r2SCAN + spin-orbit coupling run on Ag2 Br8 Nb1 Rb1 (space group P-1) finished: spin splitting of the valence band = 0.00 meV, linear spin-splitting coefficient for holes = 0.00 eV Å, conduction-band spin splitting Δc = 0.00 meV, linear spin-splitting coefficient of the conduction band = 0.00 eV Å
r2SCAN + spin-orbit coupling run on La1 O12 Sr3 Ta3 (space group R3m) finished: spin splitting of the valence band = 0.00 meV, conduction-band spin splitting Δc = 0.00 meV, linear spin-splitting coefficient of the conduction band = 0.09 eV Å
r2SCAN + spin-orbit coupling run on Cl2 S2 Ti1 (space group C2/m) finished: spin splitting of the valence band = 0.00 meV, linear spin-splitting coefficient for holes = 0.00 eV Å, conduction-band spin splitting Δc = 0.00 meV, linear spin-splitting coefficient of the conduction band = 0.00 eV Å
r2SCAN + spin-orbit coupling run on C12H14O3 (space group P-1) finished: spin splitting of the valence band = 0.00 meV, linear spin-splitting coefficient for holes = 0.00 eV Å, conduction-band spin splitting Δc = 0.00 meV, linear spin-splitting coefficient of the conduction band = 0.00 eV Å
r2SCAN + spin-orbit coupling run on Bi1 O7 Y3 (space group P-1) finished: spin splitting of the valence band = 0.00 meV, linear spin-splitting coefficient for holes = 0.00 eV Å, conduction-band spin splitting Δc = 0.00 meV, linear spin-splitting coefficient of the conduction band = 0.00 eV Å
r2SCAN + spin-orbit coupling run on Cl1 La1 O2 Pb1 (space group P21/m) finished: spin splitting of the valence band = 0.00 meV, linear spin-splitting coefficient for holes = 0.00 eV Å, conduction-band spin splitting Δc = 0.00 meV, linear spin-splitting coefficient of the conduction band = 0.00 eV Å
r2SCAN + spin-orbit coupling run on Cl8 Fr6 Sn1 (space group R-3) finished: spin splitting of the valence band = 0.00 meV, linear spin-splitting coefficient for holes = 0.00 eV Å, conduction-band spin splitting Δc = 0.00 meV, linear spin-splitting coefficient of the conduction band = 0.00 eV Å
r2SCAN + spin-orbit coupling run on Rb2CuTaS4 (space group Fddd) finished: spin splitting of the valence band = 0.00 meV, linear spin-splitting coefficient for holes = 0.00 eV Å, conduction-band spin splitting Δc = 0.00 meV, linear spin-splitting coefficient of the conduction band = 0.00 eV Å
r2SCAN + spin-orbit coupling run on C6H15ClN2S (space group P-1) finished: spin splitting of the valence band = 0.00 meV, linear spin-splitting coefficient for holes = 0.00 eV Å, conduction-band spin splitting Δc = 0.00 meV, linear spin-splitting coefficient of the conduction band = 0.00 eV Å
r2SCAN + spin-orbit coupling run on Cu2 S4 Tl2 Zr1 (space group C2/m) finished: spin splitting of the valence band = 0.00 meV, linear spin-splitting coefficient for holes = 0.00 eV Å, conduction-band spin splitting Δc = 0.00 meV, linear spin-splitting coefficient of the conduction band = 0.00 eV Å
r2SCAN + spin-orbit coupling run on Pb3Zn3(TeO6)(PO4)2 (space group P321) finished: spin splitting of the valence band = 14 meV, conduction-band spin splitting Δc = 1 meV, linear spin-splitting coefficient of the conduction band = 0.08 eV Å
r2SCAN + spin-orbit coupling run on Ba1 K4 O12 U3 (space group Im-3m) finished: spin splitting of the valence band = 0.00 meV, linear spin-splitting coefficient for holes = 0.00 eV Å, conduction-band spin splitting Δc = 0.00 meV, linear spin-splitting coefficient of the conduction band = 0.00 eV Å
r2SCAN + spin-orbit coupling run on C9H15NO7 (space group Cc) finished: spin splitting of the valence band = 2 meV, conduction-band spin splitting Δc = 0.00 meV
r2SCAN + spin-orbit coupling run on Ba2 C1 F2 N2 (space group P-3m1) finished: spin splitting of the valence band = 0.00 meV, linear spin-splitting coefficient for holes = 0.00 eV Å, conduction-band spin splitting Δc = 0.00 meV, linear spin-splitting coefficient of the conduction band = 0.00 eV Å
r2SCAN + spin-orbit coupling run on As3 K1 Na1 (space group Fmmm) finished: spin splitting of the valence band = 0.00 meV, linear spin-splitting coefficient for holes = 0.00 eV Å, conduction-band spin splitting Δc = 0.00 meV, linear spin-splitting coefficient of the conduction band = 0.00 eV Å
r2SCAN + spin-orbit coupling run on Ge1 Se2 Sr1 (space group C2/c) finished: spin splitting of the valence band = 0.00 meV, linear spin-splitting coefficient for holes = 0.00 eV Å, conduction-band spin splitting Δc = 0.00 meV, linear spin-splitting coefficient of the conduction band = 0.00 eV Å
r2SCAN + spin-orbit coupling run on Cs1 O8 Rb1 Re2 (space group R-3m) finished: spin splitting of the valence band = 0.00 meV, linear spin-splitting coefficient for holes = 0.00 eV Å, conduction-band spin splitting Δc = 0.00 meV, linear spin-splitting coefficient of the conduction band = 0.00 eV Å
r2SCAN + spin-orbit coupling run on F8 Mg2 Sn1 Zn1 (space group Cmmm) finished: spin splitting of the valence band = 0.00 meV, linear spin-splitting coefficient for holes = 0.00 eV Å, conduction-band spin splitting Δc = 0.00 meV, linear spin-splitting coefficient of the conduction band = 0.00 eV Å
r2SCAN + spin-orbit coupling run on RbK2CdH5 (space group I4/mcm) finished: spin splitting of the valence band = 0.00 meV, linear spin-splitting coefficient for holes = 0.00 eV Å, conduction-band spin splitting Δc = 0.00 meV, linear spin-splitting coefficient of the conduction band = 0.00 eV Å
r2SCAN + spin-orbit coupling run on Cs3Cd2PaO6 (space group P-3m1) finished: spin splitting of the valence band = 0.00 meV, linear spin-splitting coefficient for holes = 0.00 eV Å, conduction-band spin splitting Δc = 0.00 meV, linear spin-splitting coefficient of the conduction band = 0.00 eV Å
r2SCAN + spin-orbit coupling run on S5 Sb1 Se1 (space group P1) finished: spin splitting of the valence band = 36 meV, linear spin-splitting coefficient for holes = 0.22 eV Å, conduction-band spin splitting Δc = 33 meV
r2SCAN + spin-orbit coupling run on C10H6F4I2N2S (space group P-1) finished: spin splitting of the valence band = 0.00 meV, linear spin-splitting coefficient for holes = 0.00 eV Å, conduction-band spin splitting Δc = 0.00 meV, linear spin-splitting coefficient of the conduction band = 0.00 eV Å
r2SCAN + spin-orbit coupling run on Cl2 Ge1 I2 K2 (space group I4/mmm) finished: spin splitting of the valence band = 0.00 meV, linear spin-splitting coefficient for holes = 0.00 eV Å, conduction-band spin splitting Δc = 0.00 meV, linear spin-splitting coefficient of the conduction band = 0.00 eV Å
r2SCAN + spin-orbit coupling run on TlBiP2S7 (space group P21/c) finished: spin splitting of the valence band = 0.00 meV, linear spin-splitting coefficient for holes = 0.00 eV Å, conduction-band spin splitting Δc = 0.00 meV, linear spin-splitting coefficient of the conduction band = 0.00 eV Å